{"compound": "one CO molecule on free-standing monolayer h-BN with a triangular nine-atom hole (six B and three N) whose 9 rim atoms each carry one H", "system": "at the top of the permeation barrier", "method": "r2SCAN+rVV10", "remark": "within the noise", "harmonic vibrational wavenumber ν̃ of the guest, 4th highest mode, host atoms frozen [cm-1]": 93, "harmonic vibrational wavenumber ν̃ of the guest, 5th highest mode, host atoms frozen [cm-1]": 72, "imaginary wavenumber of the unstable mode along the path with the membrane kept stationary [cm-1]": 27}
{"compound": "single Cl₂ molecule on freestanding graphene with a pore formed by removing one six-carbon ring and substituting O for the 6 edge atoms", "system": "at the top of the permeation barrier", "method": "r2SCAN+rVV10", "frozen-sheet ν̃_harm of the highest guest mode [cm-1]": 556, "2nd highest guest harmonic frequency in the rigid-sheet approximation [cm-1]": 192, "wavenumber of the guest's 3rd highest vibration in the harmonic approximation (sheet immobilized) [cm-1]": 190}